Formula & Symmetry & Case & measured & Theory & Remark & Result \\
\hline
BaF2 (barium fluoride) & Fm-3m & constrained to the SrF2 lattice & unstrained BaF2 (fluorite, Fm-3m): static permittivity = 7.33 (single crystal, at 1 MHz) & PBEsol & - & static dielectric constant 6 \\
AgPdTi2 & Pmm2 & - & - & MACE-MPA-0 (machine-learned potential) & without LO-TO splitting & highest optical phonon frequency at Γ 213 cm⁻¹ \\
In2Sb2Se3Te3 & Imm2 & - & - & r2SCAN & - & formation energy from the elements -0.2 eV/atom \\
YScAl2N4 & Pmm2 & -1% biaxial strain in the (001) plane & - & LDA & - & hole effective mass (harmonic mean over directions) 0.425 mₑ \\
NbCrN2 & P4/mmm & under uniaxial strain of +1.6% in the [001] direction & - & PBEsol & - & mean transverse normal strain -0.226 % \\
SnGeSi6 & P-42m & - & - & rev-vdW-DF2 & - & atomic volume 23 Å³/atom \\
ZnCdSi2S6 & R3 & sheared by +2.25% between the [11-20] and [1-100] axes & - & HSE06@PBE & - & calculated VBM–CBM gap 2.3 eV \\
BeZnSeTe & R3m & - & - & PBEsol & - & ρ 5.206 g/cm^3; mean NN distance 2.399 Å; a-axis lattice constant 3.974 Å; unit cell dimension c 19.66 Å; ⟨d_NN⟩ (Be site, 4-fold coordination) 2.386 Å \\
VTaNbC3 & C2/m & C2/m order with 56% unlike pairs & - & r2SCAN & - & formation energy from the elements -0.6 eV/atom \\
CaGeCO & R3m & - & - & SevenNet-0 (machine-learned potential) & doubtful: it relaxed to a cell whose proportions differ from the given one's by over 8% & atomic volume 17 Å³/atom \\
AgCoO2 (silver cobalt oxide) & R-3m & constrained to the NaCoO2 lattice & - & r2SCAN & - & Voigt–Reuss–Hill shear modulus 57.60 GPa; Young's modulus (Voigt–Reuss–Hill average) 162.6 GPa; elastic stiffness coefficient c11 433.6 GPa; elastic stiffness coefficient c12 202.2 GPa; elastic stiffness coefficient c13 269.9 GPa \\
Co11Dy3B4 & P6/mmm & - & - & PBE & - & formation energy from the elements -0.4 eV/atom \\